Simulation summary

Crystal; System; Functional; Remark; Result
ZnSe (zinc selenide); Ni_Zn, Δμi = 0 for all elements, relative to the elemental phases; hybrid DFT (HSE06); "a hybrid suits this metal reservoir poorly; not checked against measurements"; "midgap formation energy 0.81 eV; preferred defect charge q with the electron chemical potential at mid-gap 0.00 e; formation energy in the 0 charge state with the Fermi level at the valence band maximum 0.81 eV; formation energy in the -1 charge state with the Fermi level at the valence band maximum 2.61 eV"
HF₂⁻-mediated Ge–Si bond scission in the SiGe model cluster Ge(SiH₃)F₂-SiH₃ in water; 3 extra explicit H2O, [etchant] = 1 M, associative pathway; PBE0-D3(BJ)/SMD//B3LYP-D4; "this method missed its lab check; in ωB97M-V/SMD it lies below a neighboring minimum, so is no barrier from that side"; TS5 Gibbs energy minus the sum of the isolated reactant Gibbs energies (2 H transfers, T = 25 °C) 127.6 kJ/mol
Cu(111)-supported Co5 cluster; no chemical reaction with the support; r²SCAN+rVV10; this method missed its lab check; energy of the heaped or upright form less the flat-lying form 0.34 eV
Hf(NEtMe)4 adsorbed on β-Si3N4(0001) with 6.0 OH and 6.0 NH per nm²; coverage 0.67 per nm², reacted: HfC12H33N4 (with H from the surface, on O); HSE06-D3//r²SCAN+rVV10; "not checked against measurements; the surface is metastable, as it has a lower form; other products may be lower"; reactive adsorption energy relative to the gas-phase molecule (negative = exothermic) -2.01 eV
breakdown of CH₃NC(CH₃)NCH₂ already adsorbed on Al-terminated θ-CuAl₂(001) into co-products CH₃CNCH₃* and CH₂N*; -; optB88-vdW//rev-vdW-DF2; not checked against measurements; reaction energy relative to isolated adsorbed species, without coadsorbate interactions -0.10 eV
α-cristobalite SiO2(101) with 4.9 single silanols per nm²; "etch step (*O)3ZrF + H2O(g) → (*O)2ZrF(OH)···*OH (H2O adding across the Zr-O back bond; Zr in place of the reacting Si atom), 1.63 nm² cell"; transition-state theory on HSE06-D3(BJ)//r²SCAN+rVV10; r2SCAN+rVV10 missed its lab check on barriers; "log10 of the reaction rate per free site in s⁻¹ from the gas phase at 1 Torr and 250 °C 3.7; log10 of the reaction rate per free site in s⁻¹ from the gas phase at 1 Torr and 600 °C 3.2; log₁₀[k(25 °C)/s⁻¹] for reaction from the adsorbed complex 0.7; log₁₀[k(250 °C)/s⁻¹] for reaction from the adsorbed complex 6.0; log₁₀[k(600 °C)/s⁻¹] for reaction from the adsorbed complex 8.8"
Σ39 (752)[-111] symmetric tilt grain boundary in bcc Mo; -; DFT (r2SCAN); -; largest interstitial void radius, measured to the nearest nucleus 2.12 Å
clean Si(111)-2×2 with adatoms; band of the antisymmetric Sn-H stretch of SnH3 bonded to Si (2 modes per cell) at the reacting site after the step SnH4(g) → SnH3* + H* (at an adatom and the nearest rest atom (bare Si and bare Si)), computational cell 1.5 nm² in area; DFT (PBEsol); "not checked against measurements; the product may have lower forms"; per-cell infrared absorption intensity for light polarized normal to the surface 0.2 km/mol